Computed values

We ran r2SCAN+rVV10 on Sn₄AsP₃(0001) surface [P3̄] and found that its ionization energy is 4.66 eV.